Sn3Bi2As6 in R3m / r2SCAN+rVV10 / density of states at the Fermi level with spin-orbit coupling: 0.23 per eV per atom